First-principles data

We ran optB88-vdW//rev-vdW-DF2 on the reaction CO* → C* + O* on Rh(211) precovered with 9.4 CO per nm² (1.07 nm² cell) (remark: the same calculation in rev-vdW-DF2 missed its lab check on clean surfaces' barriers; the barrier may be too high, as the path starts above the reactants' lowest state) and found that its activation energy from the adsorbed reactant is 2.68 eV, its reverse activation barrier from the separately adsorbed products is 1.52 eV, its apparent activation energy relative to the gas-phase reactant is 1.19 eV and its ΔΔE_TS (covered − clean, each vs. gas phase) is 1.53 eV.